Relaxed structures from a DFT study of Be on In's site next to O on P's site in InP (F-43m)

They can include metastable forms and reference structures, such as a clean host or a free molecule. Learned potentials proposed many of the starting structures, and made any amorphous part.

A periodic cell (BeIn127OP127), relaxed in HSE06:
256
Lattice="-11.8042 11.8042 11.8042 11.8042 -11.8042 11.8042 11.8042 11.8042 -11.8042" pbc="T T T"
In 8.937 12.036 -8.937
P 10.338 10.423 -7.482
P 7.391 7.395 -7.391
P 13.257 7.431 -7.427
P 7.375 13.319 -7.376
In 8.872 8.916 -5.971
In 5.909 5.916 -5.909
In 11.807 5.934 -5.931
In 5.911 11.807 -5.912
P 10.321 7.415 -4.466
P 7.369 4.431 -4.426
P 13.279 4.445 -4.443
P 4.421 7.368 -4.422
P 7.387 10.332 -4.44
P 4.43 13.278 -4.431
In 11.807 2.964 -2.961
In 8.852 5.924 -2.975
In 14.764 5.898 -2.955
In 5.906 8.849 -2.961
In 11.802 8.855 -2.959
In 2.952 11.799 -2.953
In 8.856 11.805 -2.952
In 2.952 17.701 -2.952
In 17.775 2.932 -2.889
In 5.888 2.954 -2.944
In 2.944 5.882 -2.944
In 5.895 14.752 -2.94
P 7.379 1.48 -1.477
P 13.278 1.48 -1.481
P 4.373 4.378 -1.453
P 10.324 4.44 -1.492
P 16.244 4.417 -1.473
P 1.47 7.368 -1.471
P 7.359 7.362 -1.475
P 13.282 7.376 -1.484
P 4.428 10.321 -1.478
P 10.324 10.323 -1.474
P 1.476 13.277 -1.477
P 7.378 13.276 -1.472
P 4.423 16.229 -1.469
P 1.482 19.173 -1.482
P 19.286 1.466 -1.382
In 11.806 0.001 0.001
In 17.72 0.001 0.001
In 2.879 2.846 -0.013
In 14.756 2.948 0
In 8.855 2.958 -0.005
In -0.002 5.888 0.001
In 5.87 5.873 -0.003
In 11.802 5.904 -0.007
In 2.949 8.845 0.002
In 8.84 8.844 -0.003
In -0.001 11.803 0.001
In 5.9 11.798 0.002
In 2.949 14.751 0.006
In 0.007 17.701 -0.008
P 7.379 -1.477 1.48
P 13.278 -1.481 1.479
P 19.286 -1.381 1.466
P 4.431 1.466 1.466
P 10.327 1.477 1.477
P 16.236 1.477 1.477
P 1.381 4.323 1.466
P 7.374 4.426 1.474
P 13.276 4.426 1.471
P 4.389 7.339 1.483
P -1.478 7.372 1.477
P 10.325 7.376 1.472
P 1.481 10.33 1.48
P 7.364 10.313 1.48
P -1.477 13.281 1.477
P 4.429 13.276 1.479
P 1.477 16.229 1.48
P -1.467 19.177 1.466
O -1.806 1.806 1.806
In 2.879 -0.013 2.846
In 0.012 20.729 2.846
In 17.775 -2.889 2.932
In 14.756 0.001 2.948
In -0.232 2.867 2.867
In 5.898 2.944 2.943
In 2.888 5.834 2.932
In 14.744 5.909 2.947
In -0.001 8.852 2.948
In 11.798 8.855 2.947
In 8.846 11.799 2.949
In -2.944 17.71 2.943
In 11.807 -2.961 2.964
In 5.888 -2.943 2.953
In 8.855 -0.005 2.958
In 11.802 2.954 2.954
In 17.677 2.973 2.972
In -2.973 5.932 2.973
In 8.849 5.904 2.953
In 5.88 8.829 2.952
In -2.954 11.807 2.954
In 2.961 11.801 2.964
In 0.005 14.753 2.958
In 5.9 14.757 2.955
In 2.943 17.72 2.953
P 1.381 1.466 4.322
P 7.369 -4.426 4.43
P 13.279 -4.442 4.445
P 4.373 -1.453 4.378
P 10.324 -1.491 4.44
P 16.244 -1.473 4.417
P 7.374 1.474 4.426
P 13.276 1.471 4.426
P -1.515 4.429 4.429
P 4.409 4.413 4.413
P 10.327 4.432 4.432
P 16.208 4.441 4.441
P -4.442 7.401 4.441
P 1.472 7.364 4.417
P 7.373 7.378 4.434
P 13.272 7.381 4.425
P -1.471 10.332 4.426
P 4.442 10.329 4.445
P 10.324 10.327 4.425
P -4.433 13.282 4.432
P 1.491 13.284 4.44
P 7.378 13.279 4.43
P -1.475 16.234 4.426
P 4.426 16.239 4.43
In 2.888 2.932 5.834
In 5.909 -5.909 5.916
In 11.807 -5.931 5.934
In 8.852 -2.975 5.923
In 14.765 -2.955 5.897
In 2.944 -2.944 5.882
In -0.002 0.002 5.888
In 5.87 -0.003 5.873
In 11.802 -0.007 5.904
In 14.744 2.947 5.908
In -2.973 2.973 5.931
In 8.849 2.953 5.904
In -5.909 5.909 5.909
In -0.003 5.893 5.893
In 5.888 5.895 5.895
In 11.801 5.912 5.912
In 2.955 8.844 5.897
In -2.948 8.864 5.908
In 8.85 8.861 5.915
In -5.912 11.807 5.912
In 0.007 11.806 5.904
In 5.931 11.801 5.934
In -2.953 14.76 5.904
In 2.975 14.757 5.924
P 4.389 1.483 7.338
P 7.391 -7.391 7.394
P 13.257 -7.426 7.431
P 10.321 -4.465 7.415
P 4.421 -4.421 7.367
P 1.47 -1.471 7.368
P 7.359 -1.475 7.361
P 13.282 -1.484 7.376
P -1.478 1.478 7.372
P 10.325 1.472 7.375
P -4.441 4.441 7.401
P 1.472 4.417 7.364
P 7.373 4.435 7.378
P 13.273 4.425 7.381
P -7.381 7.381 7.381
P -1.474 7.374 7.374
P 4.436 7.383 7.382
P 10.332 7.395 7.394
P -4.425 10.336 7.381
P 1.484 10.326 7.376
P 7.426 10.351 7.431
P -7.395 13.276 7.395
P -1.472 13.283 7.375
P 4.465 13.287 7.415
In 5.906 -2.96 8.849
In 2.949 0.002 8.845
In 8.84 -0.003 8.843
In 5.88 2.952 8.829
In 2.955 5.898 8.843
In 8.872 -5.97 8.915
In 11.802 -2.959 8.855
In -0.001 2.948 8.852
In 11.798 2.947 8.855
In -2.947 5.909 8.864
In 8.85 5.916 8.86
In -5.897 8.852 8.852
In 0.005 8.852 8.851
In 5.922 8.86 8.86
In 11.81 8.874 8.874
In -8.874 11.798 8.874
In -2.947 11.81 8.855
In 2.959 11.806 8.855
In 8.958 11.792 8.925
P 7.387 -4.44 10.331
P 4.428 -1.478 10.32
P 10.324 -1.474 10.323
P 1.481 1.48 10.33
P 7.364 1.48 10.312
P -1.471 4.426 10.332
P 4.442 4.445 10.329
P 10.324 4.425 10.327
P -4.425 7.381 10.336
P 1.483 7.376 10.326
P -7.369 10.322 10.322
P -1.473 10.328 10.328
P 4.436 10.333 10.333
P 10.338 -7.482 10.423
P 7.426 7.431 10.351
P 10.528 10.448 10.448
P -10.448 13.08 10.448
Be -11.441 11.441 11.441
In 5.911 -5.911 11.807
In 2.952 -2.952 11.799
In 8.856 -2.952 11.805
In -0.001 0.001 11.802
In 5.9 0.002 11.797
In 8.846 2.949 11.799
In -2.954 2.954 11.807
In 2.96 2.964 11.801
In -5.912 5.912 11.807
In 0.007 5.904 11.806
In 5.931 5.934 11.801
In -8.874 8.874 11.798
In -2.947 8.855 11.81
In 2.959 8.855 11.806
In 8.958 8.925 11.792
In -5.897 11.797 11.797
In 8.937 -8.937 12.036
P -10.448 10.448 13.079
P 7.375 -7.375 13.319
P 4.43 -4.43 13.278
P 1.476 -1.476 13.277
P 7.378 -1.472 13.275
P -1.477 1.477 13.281
P 4.428 1.479 13.276
P -4.432 4.432 13.281
P 1.491 4.44 13.284
P 7.378 4.43 13.278
P -7.395 7.395 13.276
P -1.472 7.376 13.283
P 4.465 7.415 13.287
In 5.895 -2.94 14.751
In 2.949 0.006 14.751
In 0.005 2.958 14.753
In 5.9 2.956 14.757
In -2.953 5.904 14.759
In 2.975 5.924 14.756
P 4.423 -1.469 16.229
P 1.477 1.48 16.229
P -1.475 4.426 16.234
P 4.426 4.431 16.239
In 2.952 -2.953 17.701
In 0.007 -0.007 17.701
In -2.944 2.944 17.71
In 2.943 2.954 17.72
P 1.482 -1.482 19.173
P -1.467 1.466 19.177
In 0.012 2.847 20.729

A periodic cell (BeIn127OP127, charge +2), relaxed in DD-r2SCAN (10.3% exact exchange):
256
Lattice="-11.784 11.784 11.784 11.784 -11.784 11.784 11.784 11.784 -11.784" pbc="T T T"
In 8.862 11.775 -8.862
P 10.326 10.296 -7.388
P 7.39 13.262 -7.391
In 5.893 5.894 -5.894
In 17.665 5.896 -5.896
In 8.846 8.835 -5.906
In 14.719 8.837 -5.904
In 5.911 11.788 -5.911
In 11.769 11.774 -5.894
In 8.828 14.731 -5.879
In 5.892 17.669 -5.893
P 7.363 4.419 -4.418
P 4.423 7.372 -4.423
P 10.312 7.363 -4.427
P 16.194 7.368 -4.427
P 7.376 10.312 -4.434
P 13.251 10.309 -4.425
P 4.432 13.251 -4.432
P 7.358 16.203 -4.412
P 4.414 19.139 -4.414
In 8.85 5.892 -2.95
In 14.726 5.891 -2.951
In 11.783 8.835 -2.951
In 5.899 8.855 -2.955
In 2.954 11.789 -2.954
In 2.955 17.632 -2.955
In 5.941 2.936 -2.928
In 11.79 2.946 -2.943
In 2.933 5.959 -2.933
In 8.841 11.781 -2.949
In 5.894 14.717 -2.946
P 7.394 1.473 -1.466
P 13.259 1.474 -1.47
P 19.145 1.473 -1.464
P 4.433 4.448 -1.503
P 10.314 4.422 -1.473
P 16.201 4.42 -1.476
P 1.47 7.413 -1.471
P 7.377 7.379 -1.488
P 13.254 7.363 -1.477
P 4.428 10.319 -1.478
P 10.314 10.31 -1.477
P 1.477 13.25 -1.477
P 7.371 13.251 -1.475
P 4.424 16.182 -1.469
P 1.478 19.082 -1.478
In 11.79 0.004 0.004
In 17.677 -0.01 0.014
In 14.732 2.945 0
In 8.859 2.96 0.015
In 20.523 2.993 0.025
In 5.932 5.939 0.013
In 11.788 5.894 0
In 17.64 5.917 -0.002
In 0.006 5.96 -0.006
In 8.848 8.845 0.002
In 14.715 8.843 -0.007
In 2.961 8.871 0.014
In 0.002 11.787 -0.002
In 5.901 11.787 0.002
In 2.945 14.715 0.004
In 8.834 14.73 -0.004
In -0.011 17.635 0.011
In 5.883 17.659 0.006
In 2.882 20.559 0.024
Be -0.136 23.075 0.136
In 3.244 3.265 0.337
O -0.471 0.919 0.47
P 1.361 22.095 1.341
P 7.356 -1.479 1.477
P 4.42 1.42 1.502
P 10.313 1.472 1.478
P 16.205 1.473 1.474
P -1.489 1.613 1.489
P 7.357 4.417 1.478
P 13.255 4.414 1.47
P 1.428 4.47 1.519
P -1.482 7.382 1.481
P 4.424 7.378 1.479
P 10.305 7.359 1.473
P 16.181 7.382 1.479
P 1.476 10.322 1.484
P 7.369 10.309 1.475
P 13.242 10.31 1.471
P 4.422 13.248 1.476
P -1.473 13.253 1.473
P 10.305 13.256 1.47
P 1.476 16.182 1.481
P 7.364 16.196 1.478
P -1.479 19.11 1.478
P 4.411 19.137 1.473
In 5.865 -2.946 2.946
In 2.813 -0.048 2.89
In 8.84 -0.004 2.941
In 14.733 -0.003 2.943
In 11.788 2.946 2.95
In 14.728 5.881 2.939
In 11.775 8.836 2.942
In -2.942 11.781 2.941
In 8.843 11.78 2.944
In 5.886 14.726 2.946
In 0.008 20.596 2.915
In 5.916 2.945 2.985
In 17.663 2.947 2.955
In -0.025 2.993 3.045
In -2.96 5.92 2.96
In 2.959 5.949 2.997
In 8.838 5.895 2.958
In 5.904 8.849 2.963
In -0.001 8.856 2.953
In 2.959 11.785 2.964
In 0 14.717 2.953
In -2.953 17.654 2.953
In 2.942 17.66 2.951
P 7.351 -4.414 4.414
P 13.272 -4.405 4.406
P 4.363 -1.459 4.373
P 10.309 -1.475 4.414
P 16.217 -1.472 4.408
P 1.464 1.473 4.422
P 7.367 1.455 4.428
P 13.259 1.467 4.413
P 4.416 4.421 4.422
P 10.306 4.412 4.42
P 16.196 4.419 4.425
P 13.237 7.343 4.407
P -4.432 7.382 4.432
P 1.463 7.392 4.444
P 7.37 7.37 4.432
P -1.477 10.317 4.428
P 4.438 10.316 4.442
P 10.306 10.305 4.428
P 7.356 13.239 4.417
P -4.412 13.267 4.412
P 1.476 13.252 4.427
P -1.473 16.192 4.424
P 4.42 16.195 4.423
P -4.418 19.141 4.418
P 1.471 19.142 4.41
P -1.499 4.471 4.464
In 11.771 -5.845 5.852
In 8.821 -2.935 5.879
In 14.739 -2.929 5.885
In 5.85 -0.009 5.869
In 11.782 0.003 5.883
In 2.946 2.942 5.898
In 8.838 2.942 5.898
In 14.73 2.933 5.889
In 0.001 5.917 5.928
In 5.896 5.896 5.902
In 11.778 5.875 5.901
In -2.945 8.842 5.899
In 8.837 8.838 5.918
In 14.729 8.786 5.856
In 2.958 8.853 5.913
In -5.857 11.773 5.856
In 0.007 11.782 5.899
In 5.915 11.775 5.933
In -2.937 14.726 5.9
In 2.946 14.725 5.897
In 8.798 14.729 5.868
In 0 17.672 5.887
P 7.342 -1.468 7.346
P 13.203 10.258 7.35
P 7.362 -7.363 7.368
P 13.287 -7.336 7.35
P 10.305 -4.406 7.36
P 13.261 -1.465 7.356
P -1.474 1.473 7.362
P 4.412 1.469 7.364
P 10.307 1.464 7.361
P 1.475 4.42 7.366
P 7.36 4.411 7.364
P 13.253 4.398 7.36
P -1.479 7.382 7.386
P 4.426 7.368 7.373
P 10.311 7.353 7.372
P -4.427 10.312 7.378
P 1.474 10.315 7.378
P 7.411 10.325 7.42
P 10.282 13.204 7.363
P -7.351 13.289 7.351
P -1.469 13.255 7.37
P 4.42 13.253 7.371
P 1.472 16.201 7.363
In 11.447 -8.519 8.54
In -8.524 11.435 8.524
In 8.787 -5.835 8.825
In 5.87 -2.931 8.825
In 11.77 -2.913 8.823
In 2.934 -0.001 8.833
In 8.819 0.001 8.825
In 0 2.945 8.835
In 5.887 2.941 8.838
In 11.78 2.931 8.838
In -2.939 5.881 8.839
In 2.951 5.891 8.842
In 8.833 5.876 8.841
In -5.857 8.786 8.839
In 5.903 8.837 8.849
In -2.924 11.772 8.836
In 5.886 14.726 8.838
In 0.006 8.843 8.853
In 11.76 8.776 8.902
In 2.95 11.783 8.85
In 8.894 11.735 8.971
P 7.34 -4.392 10.32
P 4.406 -1.469 10.31
P 10.3 -1.462 10.307
P 1.469 1.474 10.309
P 7.357 1.468 10.308
P -1.47 4.414 10.313
P 4.421 4.417 10.312
P 10.303 4.398 10.308
P -4.408 7.343 10.331
P 1.477 7.363 10.313
P 7.374 7.358 10.313
P -1.471 10.31 10.325
P 4.425 10.309 10.316
P 10.265 -7.314 10.356
P -7.35 10.258 10.365
P 10.443 10.311 10.423
In 8.831 -2.928 11.785
In -0.005 0.004 11.778
In 5.885 -0.002 11.777
In 2.943 2.946 11.777
In 8.831 2.933 11.784
In -0.001 5.894 11.78
In 5.897 5.888 11.783
In -2.942 8.836 11.793
In 2.95 8.835 11.784
In 8.869 8.812 11.775
In -5.852 11.791 11.771
P 7.388 10.296 13.242
P 7.32 -7.313 13.283
P 7.355 -1.467 13.261
P 4.413 1.471 13.252
P 1.473 4.422 13.253
P 7.36 4.408 13.257
P -1.473 7.359 13.262
P 4.426 7.363 13.255
P 1.477 10.31 13.254
In 5.885 -2.942 14.728
In 2.947 -0.012 14.708
In 5.884 2.942 14.721
In -0.015 2.96 14.709
In -2.958 5.895 14.729
In 2.95 5.892 14.718
In -0.003 8.845 14.72
In 5.906 8.835 14.721
P 4.406 -1.472 16.21
P 1.466 1.473 16.173
P -1.478 4.417 16.21
P 4.418 4.419 16.205
In 0.013 0.007 17.636
In 2.927 2.936 17.627

A periodic cell (BeIn127OP127), relaxed in DD-r2SCAN (10.3% exact exchange):
256
Lattice="-11.784 11.784 11.784 11.784 -11.784 11.784 11.784 11.784 -11.784" pbc="T T T"
In 8.926 12.012 -8.927
P 10.321 10.404 -7.468
P 7.377 7.382 -7.378
P 13.234 7.418 -7.412
P 7.366 13.294 -7.367
In 8.856 8.901 -5.961
In 5.898 5.906 -5.899
In 11.786 5.924 -5.92
In 5.903 11.787 -5.904
P 10.303 7.403 -4.458
P 7.356 4.423 -4.419
P 13.255 4.437 -4.435
P 4.413 7.356 -4.414
P 7.374 10.314 -4.432
P 4.423 13.255 -4.424
In 11.786 2.959 -2.956
In 8.836 5.914 -2.97
In 5.896 8.835 -2.956
In 11.781 8.84 -2.953
In 5.878 2.949 -2.939
In 17.744 2.927 -2.883
In 2.939 5.874 -2.94
In 14.739 5.887 -2.95
In 2.948 11.779 -2.948
In 8.84 11.785 -2.947
In 5.885 14.727 -2.936
In 2.946 17.672 -2.946
P 7.366 1.478 -1.474
P 13.254 1.477 -1.479
P 4.366 4.372 -1.451
P 10.306 4.433 -1.489
P 16.215 4.41 -1.47
P 7.346 7.349 -1.472
P 1.468 7.357 -1.469
P 13.259 7.363 -1.481
P 4.42 10.303 -1.476
P 10.306 10.306 -1.471
P 1.473 13.254 -1.474
P 7.364 13.253 -1.47
P 4.414 16.202 -1.466
P 1.478 19.142 -1.478
P 19.251 1.463 -1.38
In 11.784 0.001 0.001
In 17.688 0.001 0.001
In 2.875 2.844 -0.013
In 14.73 2.943 0.001
In 8.84 2.953 -0.005
In -0.002 5.88 0.001
In 5.86 5.864 -0.003
In 11.781 5.893 -0.006
In 2.943 8.831 0.002
In 8.824 8.828 -0.003
In -0.002 11.783 0.001
In 5.89 11.778 0.002
In 2.943 14.726 0.006
In 0.006 17.671 -0.007
P 7.366 -1.474 1.478
P 13.254 -1.478 1.477
P 19.251 -1.38 1.463
P 4.423 1.465 1.464
P 10.309 1.475 1.474
P 16.207 1.475 1.475
P 1.379 4.316 1.462
P 7.361 4.419 1.472
P 13.253 4.419 1.469
P 4.38 7.326 1.48
P -1.475 7.36 1.475
P 10.307 7.363 1.47
P 1.478 10.313 1.477
P 7.35 10.295 1.477
P -1.475 13.258 1.474
P 4.42 13.254 1.476
P 1.473 16.201 1.478
P -1.465 19.144 1.464
O -1.795 1.795 1.794
In 2.875 -0.013 2.844
In 0.012 20.692 2.844
In 5.878 -2.939 2.949
In 17.744 -2.883 2.927
In 14.73 0.001 2.943
In -0.229 2.857 2.857
In 5.888 2.939 2.939
In 11.78 2.95 2.95
In 2.882 5.823 2.927
In 8.833 5.894 2.948
In 14.719 5.899 2.943
In -0.002 8.837 2.943
In 5.869 8.814 2.947
In 11.777 8.84 2.942
In -2.951 11.787 2.95
In 8.83 11.779 2.943
In -2.94 17.679 2.939
In 2.938 17.689 2.949
In 11.786 -2.956 2.959
In 8.84 -0.005 2.953
In 17.648 2.967 2.966
In -2.967 5.919 2.966
In 2.955 11.781 2.959
In 0.004 14.727 2.953
In 5.889 14.732 2.95
P 1.379 1.463 4.316
P 7.356 -4.419 4.423
P 13.255 -4.435 4.437
P 4.366 -1.451 4.372
P 10.306 -1.489 4.433
P 16.216 -1.47 4.409
P 7.361 1.472 4.419
P 13.253 1.469 4.419
P -1.511 4.417 4.417
P 4.401 4.406 4.406
P 10.308 4.426 4.425
P 16.18 4.433 4.433
P -4.434 7.387 4.433
P 1.469 7.352 4.409
P 7.36 7.365 4.427
P 13.249 7.369 4.418
P -1.47 10.314 4.419
P 4.434 10.312 4.437
P 10.305 10.31 4.417
P -4.426 13.259 4.425
P 1.488 13.261 4.433
P 7.364 13.256 4.422
P -1.473 16.206 4.419
P 4.418 16.211 4.423
In 2.882 2.927 5.823
In 5.898 -5.899 5.906
In 11.786 -5.92 5.924
In 8.836 -2.97 5.914
In 2.939 -2.939 5.873
In 14.739 -2.949 5.887
In -0.002 0.001 5.879
In 5.859 -0.003 5.864
In 11.781 -0.006 5.893
In 8.833 2.948 5.894
In 14.719 2.943 5.898
In -2.967 2.967 5.919
In -5.899 5.899 5.898
In -0.004 5.88 5.88
In 5.877 5.885 5.885
In 11.78 5.903 5.903
In -2.944 8.849 5.898
In 2.949 8.828 5.887
In 8.834 8.845 5.905
In -5.904 11.787 5.903
In 0.005 11.786 5.893
In 5.919 11.781 5.923
In -2.949 14.734 5.894
In 2.969 14.731 5.914
P 7.346 -1.472 7.349
P 4.38 1.481 7.326
P 7.377 -7.378 7.382
P 13.234 -7.412 7.417
P 10.303 -4.458 7.403
P 4.413 -4.414 7.355
P 1.468 -1.469 7.357
P 13.259 -1.481 7.363
P -1.475 1.475 7.36
P 10.307 1.47 7.363
P -4.434 4.433 7.387
P 1.469 4.41 7.351
P 7.36 4.427 7.365
P 13.249 4.418 7.369
P -7.369 7.368 7.368
P -1.472 7.36 7.36
P 4.428 7.37 7.37
P 10.313 7.383 7.383
P -4.419 10.318 7.369
P 1.48 10.308 7.363
P 7.411 10.333 7.417
P -7.384 13.254 7.383
P -1.47 13.26 7.363
P 4.457 13.265 7.403
In 5.896 -2.956 8.834
In 11.781 -2.953 8.84
In 2.943 0.002 8.831
In 8.824 -0.003 8.828
In -0.002 2.943 8.837
In 5.869 2.947 8.814
In 11.777 2.942 8.84
In -2.944 5.899 8.848
In 2.949 5.887 8.828
In 8.834 5.905 8.845
In -5.889 8.838 8.837
In 0.004 8.836 8.835
In 5.91 8.845 8.844
In -2.943 11.79 8.84
In 2.952 11.786 8.84
In 8.856 -5.961 8.901
In 11.787 8.861 8.861
In -8.862 11.781 8.861
In 8.939 11.771 8.908
P 7.374 -4.432 10.314
P 4.42 -1.476 10.303
P 10.306 -1.471 10.305
P 1.478 1.477 10.313
P 7.35 1.477 10.295
P -1.47 4.419 10.314
P 4.434 4.437 10.312
P 10.305 4.417 10.31
P -4.419 7.369 10.318
P 1.48 7.363 10.308
P 7.411 7.417 10.333
P -7.359 10.306 10.306
P -1.471 10.31 10.31
P 4.426 10.315 10.315
P 10.32 -7.468 10.404
P 10.504 10.433 10.433
P -10.434 13.063 10.433
Be -11.432 11.431 11.43
In 5.903 -5.904 11.787
In 2.948 -2.948 11.779
In 8.84 -2.947 11.785
In -0.002 0.001 11.783
In 5.89 0.002 11.778
In -2.951 2.95 11.787
In 8.83 2.943 11.779
In 2.955 2.959 11.781
In -5.904 5.903 11.787
In 0.005 5.894 11.786
In 5.919 5.924 11.781
In -2.943 8.84 11.79
In 2.952 8.84 11.786
In -8.862 8.861 11.78
In 8.939 8.908 11.771
In -5.888 11.777 11.777
In 8.926 -8.927 12.012
P -10.434 10.433 13.063
P 7.366 -7.367 13.294
P 4.423 -4.424 13.255
P 1.473 -1.474 13.254
P 7.364 -1.47 13.253
P -1.475 1.475 13.258
P 4.42 1.477 13.253
P -4.426 4.426 13.259
P 1.488 4.433 13.261
P 7.364 4.422 13.256
P -7.384 7.383 13.254
P -1.47 7.363 13.26
P 4.457 7.403 13.264
In 5.885 -2.935 14.727
In 2.943 0.006 14.726
In 0.004 2.953 14.727
In 5.889 2.95 14.732
In -2.949 5.895 14.734
In 2.969 5.914 14.731
P 4.414 -1.466 16.202
P 1.473 1.478 16.201
P -1.473 4.419 16.206
P 4.418 4.423 16.211
In 2.946 -2.946 17.672
In 0.006 -0.007 17.671
In -2.94 2.939 17.679
In 2.938 2.949 17.689
P 1.478 -1.478 19.142
P -1.465 1.465 19.144
In 0.012 2.844 20.692
